Computed values

When a film of Pd (111) on MgO (001) is calculated with r²SCAN+rVV10, the equilibrium interface separation d_eq is 2.61 angstrom.